{"compound": "bare Ru(0001) surface", "system": "reaction Ta(NMe2)5 → Ta(NMe2)4* + NMe2* (Ta(NMe2)5 = pentakis(dimethylamido)tantalum) at a full inhibitor layer of butanethiol (bound by BuSH → C4H9S* + ½ H2; 5.7 per nm²), less one molecule per cell,, 10 Pa gas pressure, 1.57 nm² cell", "method": "transition-state theory on rev-vdW-DF2//r²SCAN+rVV10", "remark": "not checked against measurements; from a constrained structure, not a true saddle; the final products' energy is unknown; with estimated vibrations", "log10 of the net rate per site in s⁻¹ at 150 °C, for this reaction in the absence of competing ones": -78.6, "log10 of the net rate per site in s⁻¹ at 250 °C, for this reaction in the absence of competing ones": -64.8, "log10 of the net rate per site in s⁻¹ at 350 °C, for this reaction in the absence of competing ones": -55.5}
{"compound": "dried a-SiO2 substrate with strained Si exposed at the surface and free OH at 1.4 groups/nm²", "system": "reaction O-H* + RuO4 → O-RuO3(OH)*, 10 Pa gas pressure, 1.45 nm² cell", "method": "transition-state theory on r²SCAN+rVV10", "remark": "this method missed its lab check on sticking probabilities; one patch of a glass that a learned potential made; the product can fall back, so it assumes a further step that takes 1 s; the slab has a lower form; with estimated vibrations", "log10 of the net rate per site in s⁻¹ at 150 °C, for this reaction in the absence of competing ones": -18.6, "log10 of the net rate per site in s⁻¹ at 250 °C, for this reaction in the absence of competing ones": -17.5, "log10 of the net rate per site in s⁻¹ at 350 °C, for this reaction in the absence of competing ones": -16.8, "log10 of the net rate per site in s⁻¹ at 450 °C, for this reaction in the absence of competing ones": -16.2}
{"compound": "silicon (100) surface, 2×1 dimer reconstruction, with one hydrogen atom on each dimer atom", "system": "reaction Mo(C6H6)2 → Mo(C6H6)* + C6H6, 10 Pa gas pressure, 1.18 nm² cell", "method": "transition-state theory on r²SCAN+rVV10", "remark": "this method missed its lab check on sticking probabilities; a lower path may exist; a structure isn't fully relaxed; other bonds change too; the saddle covers only part of the step", "log10 of the net rate per site in s⁻¹ at 150 °C, for this reaction in the absence of competing ones": -12.5, "log10 of the net rate per site in s⁻¹ at 250 °C, for this reaction in the absence of competing ones": -9.9, "log10 of the net rate per site in s⁻¹ at 350 °C, for this reaction in the absence of competing ones": -8.2, "log10 of the net rate per site in s⁻¹ at 450 °C, for this reaction in the absence of competing ones": -6.9}
{"compound": "bare W(110) surface", "system": "reaction Hf(NMe2)4 → C8H23HfN4* + H* (by C-H scission; Hf(NMe2)4 = tetrakis(dimethylamido)hafnium) at a full inhibitor layer of 1,2-ethanedithiol (bound by ethanedithiol → C2H4* + 2 S* + H2; 2.0 per nm²), 10 Pa gas pressure, 1.48 nm² cell", "method": "transition-state theory on optB88-vdW//r²SCAN+rVV10", "remark": "not checked against measurements; assumes that the H is carried off; the inhibitors move aside, over an unknown barrier; with estimated vibrations", "log10 of the net rate per site in s⁻¹ at 150 °C, for this reaction in the absence of competing ones": 3.4, "log10 of the net rate per site in s⁻¹ at 250 °C, for this reaction in the absence of competing ones": 1.5, "log10 of the net rate per site in s⁻¹ at 350 °C, for this reaction in the absence of competing ones": 0.2}
{"compound": "a-Si3N4 slab terminated by NH2 (4.3 nm⁻²) and NH (4.3 nm⁻²)", "system": "reaction MoF6 → MoF5* + F* at a full inhibitor layer of acetic acid (bound by AcOH + NH2* → C2H3O2* + NH3; 4.3 per nm²), less one molecule per cell,, 10 Pa gas pressure, 1.16 nm² cell", "method": "transition-state theory on rev-vdW-DF2//r²SCAN+rVV10", "remark": "not checked against measurements; its edge-sharing tetrahedra may be unusually reactive; one patch of a glass that a learned potential made; the product can fall back, so it assumes a further step that takes 1 s; the slab has a lower form; with estimated vibrations", "log10 of the net rate per site in s⁻¹ at 250 °C, for this reaction in the absence of competing ones": -4.9, "log10 of the net rate per site in s⁻¹ at 400 °C, for this reaction in the absence of competing ones": -6.8, "log10 of the net rate per site in s⁻¹ at 550 °C, for this reaction in the absence of competing ones": -8.1}
{"compound": "OH-terminated a-MoO3 (4.1 OH/nm²) as a model for molybdenum native oxide", "system": "reaction [C4H9O3P]H* + MoO2Cl2 → [C4H9O3P]MoO2Cl* + HCl at a full inhibitor layer of butylphosphonic acid (bound by BuPO3H2 + OH* → PC4H10O3* + H2O; 3.4 per nm²), less one molecule per cell,, 10 Pa gas pressure, 1.46 nm² cell", "method": "transition-state theory on ωB97M-V//r²SCAN+rVV10", "remark": "not checked against measurements; a structure isn't fully relaxed; from a constrained structure, not a true saddle; one patch of a glass that a learned potential made; the reference layer relaxed to a lower form; with estimated vibrations", "log10 of the net rate per site in s⁻¹ at 250 °C, for this reaction in the absence of competing ones": -0.1, "log10 of the net rate per site in s⁻¹ at 400 °C, for this reaction in the absence of competing ones": -0.3, "log10 of the net rate per site in s⁻¹ at 550 °C, for this reaction in the absence of competing ones": -0.4}
{"compound": "wurtzite CoO(0001) with 5.7 bridging OH per nm² (a model of native cobalt oxide)", "system": "reaction Hacac → acac* + H* (by O-H scission; Hacac = acetylacetone (enol)), 10 Pa gas pressure, 1.40 nm² cell", "method": "transition-state theory on rev-vdW-DF2//r²SCAN+rVV10", "remark": "this method missed its lab check on sticking probabilities; a higher saddle may lie on the way; the product can fall back, so it assumes a further step that takes 1 s; the saddle may be that of another motion; this method nearly closes the oxide's gap", "log10 of the net rate per site in s⁻¹ at 150 °C, for this reaction in the absence of competing ones": 3.6, "log10 of the net rate per site in s⁻¹ at 250 °C, for this reaction in the absence of competing ones": 0.3, "log10 of the net rate per site in s⁻¹ at 350 °C, for this reaction in the absence of competing ones": -2.0, "log10 of the net rate per site in s⁻¹ at 450 °C, for this reaction in the absence of competing ones": -3.6}
{"compound": "a-HfO2 slab with 6.7 surface OH per nm²", "system": "reaction O-[C4H12NSi]* + Hf(NMe2)4 → O-Hf(NMe2)3* + [C4H12NSi]NMe2 (Hf(NMe2)4 = tetrakis(dimethylamido)hafnium) at a full inhibitor layer of bis(dimethylamino)dimethylsilane (bound by SiMe2(NMe2)2 + H* → SiC4H12N* + C2H7N; 1.7 per nm²), 10 Pa gas pressure, 1.19 nm² cell", "method": "transition-state theory on rev-vdW-DF2//r²SCAN+rVV10", "remark": "not checked against measurements; a higher saddle may lie on the way; an unconfirmed saddle; one patch of a glass that a learned potential made; other bonds change too; with estimated vibrations", "log10 of the net rate per site in s⁻¹ at 150 °C, for this reaction in the absence of competing ones": -22.7, "log10 of the net rate per site in s⁻¹ at 250 °C, for this reaction in the absence of competing ones": -19.9, "log10 of the net rate per site in s⁻¹ at 350 °C, for this reaction in the absence of competing ones": -17.9}
{"compound": "a-TiO2 slab with 4.1 surface OH per nm²", "system": "reaction O-H* + Ru(EtCp)2 → O-Ru(EtCp)* + EtCpH (Ru(EtCp)2 = bis(ethylcyclopentadienyl)ruthenium) at a full inhibitor layer of acetylacetone (enol) (bound by Hacac + OH* → C5H7O2* + H2O; 2.0 per nm²), 10 Pa gas pressure, 1.46 nm² cell", "method": "transition-state theory on optB88-vdW//r²SCAN+rVV10", "remark": "not checked against measurements; from a constrained structure, not a true saddle; one patch of a glass that a learned potential made; with estimated vibrations", "log10 of the net rate per site in s⁻¹ at 150 °C, for this reaction in the absence of competing ones": -20.9, "log10 of the net rate per site in s⁻¹ at 250 °C, for this reaction in the absence of competing ones": -15.9, "log10 of the net rate per site in s⁻¹ at 350 °C, for this reaction in the absence of competing ones": -13.6}
{"compound": "bare Mo(110)", "system": "reaction Ru(tmm)(CO)3 → Ru(tmm)(CO)2* + CO* (Ru(tmm)(CO)3 = tricarbonyl(trimethylenemethane)ruthenium) at a full inhibitor layer of acetylacetone (enol) (bound by Hacac → C5H7O2* + ½ H2; 3.3 per nm²), less one molecule per cell,, 1.54 nm² cell, gas at 10 Pa", "method": "transition-state theory on rev-vdW-DF2//r²SCAN+rVV10", "remark": "not checked against measurements; from a constrained structure, not a true saddle; the product can fall back, so it assumes a further step that takes 1 s; the top may be a constrained point on the way into the layer; with estimated vibrations", "log10 of the net rate per site in s⁻¹ at 150 °C, for this reaction in the absence of competing ones": -4.7, "log10 of the net rate per site in s⁻¹ at 250 °C, for this reaction in the absence of competing ones": -5.1, "log10 of the net rate per site in s⁻¹ at 350 °C, for this reaction in the absence of competing ones": -6.6}
{"compound": "bare (100) face of TiN", "system": "reaction [C2H3O2]* + Mo(C6H6)2 → [C2H3O2]Mo(C6H6)* + C6H6 at a full inhibitor layer of acetic acid (bound by AcOH → C2H3O2* + ½ H2; 5.6 per nm²), 10 Pa gas pressure, 1.78 nm² cell", "method": "transition-state theory on r²SCAN+rVV10", "remark": "not checked against measurements; a structure isn't fully relaxed; from a constrained structure, not a true saddle; with estimated vibrations", "log10 of the net rate per site in s⁻¹ at 150 °C, for this reaction in the absence of competing ones": -37.1, "log10 of the net rate per site in s⁻¹ at 250 °C, for this reaction in the absence of competing ones": -30.0, "log10 of the net rate per site in s⁻¹ at 350 °C, for this reaction in the absence of competing ones": -25.1}
{"compound": "model Ru native oxide: disordered RuO2 overlayer on Ru(0001), 3.8 OH per nm²", "system": "reaction OH* + BuSH → SBu* + H2O (BuSH = butanethiol), 10 Pa gas pressure, 1.57 nm² cell", "method": "transition-state theory on rev-vdW-DF2//r²SCAN+rVV10", "remark": "this method missed its lab check on sticking probabilities; its electronic state is in doubt; one patch of a glass that a learned potential made; other bonds change too", "log10 of the net rate per site in s⁻¹ at 150 °C, for this reaction in the absence of competing ones": 3.1, "log10 of the net rate per site in s⁻¹ at 250 °C, for this reaction in the absence of competing ones": 3.7, "log10 of the net rate per site in s⁻¹ at 350 °C, for this reaction in the absence of competing ones": 3.0, "log10 of the net rate per site in s⁻¹ at 450 °C, for this reaction in the absence of competing ones": 2.4}
{"compound": "bare Cu(111)", "system": "reaction Hf(NMe2)4 → Hf(NMe2)3* + NMe2* (Hf(NMe2)4 = tetrakis(dimethylamido)hafnium) at a full inhibitor layer of diethyl sulfide (bound by Et2S → C4H9S* + ½ H2; 2.7 per nm²), less one molecule per cell,, 1.48 nm² cell, gas at 10 Pa", "method": "transition-state theory on r²SCAN+rVV10", "remark": "not checked against measurements; an unconfirmed saddle; the inhibitors move aside, over an unknown barrier; the product can fall back, so it assumes a further step that takes 1 s; with estimated vibrations", "log10 of the net rate per site in s⁻¹ at 150 °C, for this reaction in the absence of competing ones": -14.8, "log10 of the net rate per site in s⁻¹ at 250 °C, for this reaction in the absence of competing ones": -15.5, "log10 of the net rate per site in s⁻¹ at 350 °C, for this reaction in the absence of competing ones": -16.0}
{"compound": "bare C54-phase TiSi2(001)", "system": "reaction Ru(tmm)(CO)3 → Ru(tmm)(CO)2* + CO* (Ru(tmm)(CO)3 = tricarbonyl(trimethylenemethane)ruthenium) at a full inhibitor layer of butanethiol (bound by BuSH → C4H9S* + H*; 5.1 per nm²), less one molecule per cell,, 10 Pa gas pressure, 1.57 nm² cell", "method": "transition-state theory on rev-vdW-DF2//r²SCAN+rVV10", "remark": "not checked against measurements; from a constrained structure, not a true saddle; the product can fall back, so it assumes a further step that takes 1 s; the slab has a lower form; with estimated vibrations", "log10 of the net rate per site in s⁻¹ at 150 °C, for this reaction in the absence of competing ones": -21.3, "log10 of the net rate per site in s⁻¹ at 250 °C, for this reaction in the absence of competing ones": -20.2, "log10 of the net rate per site in s⁻¹ at 350 °C, for this reaction in the absence of competing ones": -19.4}
{"compound": "hydroxylated monoclinic ZrO2(-111) with 4.5 bridging OH nm⁻²", "system": "reaction OH* + Hacac → acac* + H2O (Hacac = acetylacetone (enol)), 10 Pa gas pressure, 1.33 nm² cell", "method": "transition-state theory on HSE06-D3(BJ)//r²SCAN+rVV10", "remark": "r2SCAN+rVV10 missed its lab check on sticking probabilities; an upper limit; no saddle was found; with estimated vibrations", "log10 of the net rate per site in s⁻¹ at 150 °C, for this reaction in the absence of competing ones": 4.4, "log10 of the net rate per site in s⁻¹ at 250 °C, for this reaction in the absence of competing ones": 4.4, "log10 of the net rate per site in s⁻¹ at 350 °C, for this reaction in the absence of competing ones": 4.3, "log10 of the net rate per site in s⁻¹ at 450 °C, for this reaction in the absence of competing ones": 4.3}
{"compound": "a-Al2O3 slab with 7.2 surface OH per nm²", "system": "reaction O-H* + MoO2Cl2 → O-MoO2Cl* + HCl at a full inhibitor layer of trichloro(propyl)silane (bound by Si(nPr)Cl3 + H* → SiC3H7Cl2* + HCl; 2.7 per nm²), less one molecule per cell,, 10 Pa gas pressure, 1.11 nm² cell", "method": "transition-state theory on r²SCAN+rVV10", "remark": "not checked against measurements; a higher saddle may lie on the way; one patch of a glass that a learned potential made; the slab has a lower form; with estimated vibrations", "log10 of the net rate per site in s⁻¹ at 250 °C, for this reaction in the absence of competing ones": 2.7, "log10 of the net rate per site in s⁻¹ at 400 °C, for this reaction in the absence of competing ones": 1.8, "log10 of the net rate per site in s⁻¹ at 550 °C, for this reaction in the absence of competing ones": 1.3}
{"compound": "amorphous WO3, OH coverage 4.1 nm⁻² (native WOx model)", "system": "reaction [C4H9S]* + MoCl5 → Cl* + [C4H9S]MoCl4 at a full inhibitor layer of butanethiol (bound by BuSH + OH* → C4H9S* + H2O; 4.1 per nm²), less one molecule per cell,, 10 Pa gas pressure, 1.46 nm² cell", "method": "transition-state theory on HSE06-D3(BJ)//r²SCAN+rVV10", "remark": "not checked against measurements; from a constrained structure, not a true saddle; one patch of a glass that a learned potential made; with estimated vibrations", "log10 of the net rate per site in s⁻¹ at 250 °C, for this reaction in the absence of competing ones": 1.2, "log10 of the net rate per site in s⁻¹ at 400 °C, for this reaction in the absence of competing ones": 1.4, "log10 of the net rate per site in s⁻¹ at 550 °C, for this reaction in the absence of competing ones": 1.2}